{"compound": "Sr2CaMg4Be2N6", "space_group": "Cm", "method": "HSEsol", "calculated band gap [eV]": 2.78}
{"compound": "La31SnO32Se8S16", "space_group": "Cmm2", "method": "HSE06", "calculated band gap [eV]": 1.39}